Computed values

reaction Mo((CH3)3CN)2(CH3NCH2)(N(CH3)2)* → Mo((CH3)3CN)2(N(CH3)2)* + CH3NCH2* on Si-terminated hexagonal MoSi2(10-11) by harmonic transition-state theory on r2SCAN+rVV10//rev-vdW-DF2 (remark: the same calculation in rev-vdW-DF2 missed its lab check on barriers; only an estimate, as no saddle converged) -> log10 of the forward rate constant in s⁻¹ (200 °C) 4.5, log10 of the forward rate constant in s⁻¹ (300 °C) 6.0, log10 of the forward rate constant in s⁻¹ (400 °C) 7.1, log10 of the backward rate constant in s⁻¹ (300 °C, per site at unit coverages) -6.8
the gas-phase reaction Al(OEt)3 + NH3 → Al(NH2)(OEt)2 + EtOH by transition-state theory on PBE0-D3(BJ) (remark: not checked against measurements; the saddle lies below the separated products; the reactants first form a complex; the barrier from the reactants' complex may be much higher) -> log10 of the rate per molecule in s⁻¹ under 100 Pa of the co-reactant (200 °C) 4.2, log10 of the rate per molecule in s⁻¹ under 100 Pa of the co-reactant (300 °C) 5.0, log10 of the rate per molecule in s⁻¹ under 100 Pa of the co-reactant (400 °C) 5.3
α-alumina, H_i defect by r2SCAN -> distance from the H atom to its nearest neighbour, O (charge +1) 1.02 Å
Cu substituting for Co at the Σ5 (310)[001] symmetric tilt grain boundary in fluorite CoSi2, 1.12 solute atoms per nm² by PBEsol + Landauer transport (remark: the same calculation in r2SCAN missed its lab check on pure metals' clean boundaries; a lower structure may exist; may not be converged) -> specific resistance added to the clean boundary's 0.030 fΩ m², specific resistance 2.26 fΩ m², mean electron reflection probability 64.6 %, Landauer conductance per area 0.2860 ×10¹⁵ S/m²